Simulation summary

When Ga3InP3As (R3m) is calculated with GGA-PBEsol, the mean atomic volume is 22.0 A^3/atom.

When FeMn2Ti3 (P4/mmm) ((001) biaxial strain, ε = +1.5%) is calculated with PBEsol+SOC, the DOS near EF (about ±0.2 eV) is 0.831 states/eV per atom, the largest atomic spin magnetic moment is 0.789 μ_B and the magnitude of the largest atomic orbital magnetic moment is 0.011 μ_B.

When CuAuScMg (F-43m) is calculated with DFT-LDA, the DOS near EF (about ±0.2 eV) is 0.553 states/eV per atom and the Fermi-surface average of vF is 5.946 10⁵ m/s.

When AlIn2PTe3 (Cm) is calculated with GGA-PBEsol, the formation enthalpy is -0.29 eV per atom.